Computed values

r²SCAN predicts that Ba2CuNb3O10 (space group P4/mmm) has an enthalpy of formation of -2.83 eV atom⁻¹. r²SCAN gives Ta₇LiO₁₂ (space group P-31m, #162) an enthalpy of formation of -2.59 eV atom⁻¹. r2SCAN+rVV10 predicts that Sn₅Pt₃Pb₄O₂₄ (space group P2, #3) has an enthalpy of formation of -1.31 eV atom⁻¹. LDA predicts that Ga₃Ni₄Ge₄ (space group R-3m, #166) has an enthalpy of formation of -0.34 eV atom⁻¹.